Computed values

| Crystal | Symmetry | Theory | Result |
|---|---|---|---|
| ScIn2O2 | R-3m | DFT-r2SCAN | surface energy of the lowest termination of the easiest face 0.21 J/m²; work function of the lowest termination of the easiest face 3.33 eV |
| Ti6C5O | P4/mmm | DFT-r2SCAN | surface energy of the lowest termination of the easiest face 1.68 J/m²; work function of the lowest termination of the easiest face 1.92 eV |
| BaHfTi7O3N7 | I4/mmm | DFT-r2SCAN | surface energy of the lowest termination of the easiest face 0.57 J/m²; work function of the lowest termination of the easiest face 0.89 eV |
| Ba10La2Cu3O6N6 | Immm | DFT-r2SCAN | surface energy of the lowest termination of the easiest face 0.31 J/m²; work function of the lowest termination of the easiest face 1.66 eV |
| Lu6Zr13N20 | R-3m | DFT-r2SCAN | surface energy of the lowest termination of the easiest face 0.46 J/m²; work function of the lowest termination of the easiest face 7.17 eV |
| Al8NbMo3N16H8 | Pmm2 | DFT-r2SCAN | surface energy of the lowest termination of the easiest face 0.29 J/m² |
| La2ThV2N6 | I4/mmm | DFT-r2SCAN | surface energy of the lowest termination of the easiest face 0.94 J/m² |
| BaW4N6 | Pmm2 | DFT-r2SCAN | surface energy of the lowest termination of the easiest face 0.92 J/m² |